Computed values

| Formula | Space group | System | Method | Result | experiment |
|---|---|---|---|---|---|
| Y₄Co₁₉Ir | No. 38 | - | r2SCAN | E_form -0.11 eV/atom | - |
| Tc₂MnB | No. 63 | - | r2SCAN | net spin moment 0.00 μB/atom | - |
| Mn4Pd3Pt | I4/mmm | (112) surface | r2SCAN | specific surface energy 1.89 J/m2 | - |
| Na₂Se₂O₇ | No. 62 | - | GW (G0W0@r2SCAN) | computed electronic band gap 7.48 eV | - |
| Sr₇Ti₂Ta₄O₂₁ | No. 155 | without spin polarization | r2SCAN | E_form -3.36 eV/atom | - |
| TlFeTe₂ | No. 122 | - | r2SCAN+rVV10 | atomic volume 32.2 Å^3/atom | - |
| CuMoN2 | P63/mmc | double counting: fixed, bands: r2scan, kelvin: 600 | r2SCAN+DMFT at 600 K with a fixed double counting | magnetic-ion character at the poorer band edge in DMFT, set to 0 if gapless or if a wide band determines the gap 0.00 % | - |
| CdIn2GeAs4 | I-42m | - | r2SCAN | E_form -0.26 eV/atom | - |
| ordered Rb₃AsTe₀.₅Se₁.₅S₂ | No. 11 | start: r²SCAN | derived from DFT (r2SCAN) | energy gap Eg of the r²SCAN calculation used as input to G₀W₀ 1.99 eV | - |
| NbPt₃Si | No. 139 | - | r2SCAN | E_form -0.76 eV/atom | - |
| SrCuO₂ | No. 63 | - | r2SCAN | E_form -1.94 eV/atom | - |
| Nb7C2 | P21 | - | r2SCAN | net spin moment 0.00 μB/atom | - |
| NaLi3Tl2Bi2 | P-3m1 | - | a learned potential, on a structure that the potential relaxed and DFT didn't | volume after relaxation with a machine-learning interatomic potential instead of DFT 23.46 Å^3/atom; E_f (MLIP energy and geometry, not DFT-relaxed) -0.370 eV/atom; MLP-predicted formation energy with respect to competing phases for a structure relaxed by the MLP only, without DFT 43 meV atom⁻¹ | - |
| CuTaO₃ | No. 167 | - | r2SCAN+rVV10 | net spin moment 0.00 μB/atom | - |
| W₄MnSi₂ | No. 12 | - | r2SCAN | atomic volume 14.3 Å^3/atom | - |
| Li₂MnN₂ | No. 137 | - | r2SCAN | bulk elastic modulus 97 GPa | - |
| Sr₂PbTe₃ | No. 71 | - | r2SCAN+rVV10 | elastic shear modulus 23 GPa; elastic modulus 57 GPa | - |
| HfNb2O5 | Immm | - | r2SCAN | E_form -2.71 eV/atom | - |
| corundum Ir₂O₃ | - | - | HSE06 | computed electronic band gap 2.62 eV | - |
| MnFeGa₂Rh₄O₁₂ | No. 187 | - | r2SCAN+U | elastic shear modulus 90 GPa; elastic modulus 238 GPa | - |
| Sc₂GeSe₅ | No. 2 | - | r2SCAN | atomic volume 26.1 Å^3/atom | - |
| V₃W₂C₃ (110) | No. 139 | - | PBEsol | specific surface energy 2.15 J/m2 | - |
| Mn | No. 217 | - | r2SCAN | computed electronic band gap 0.00 eV | band gap = 0 eV (α, a metal, no gap) |
| AgFeF5 | C2/c | - | r2SCAN+U | mass density 4.34 g/cm^3; signed distance to the hull of all other phases (positive above) 19 meV atom⁻¹ | - |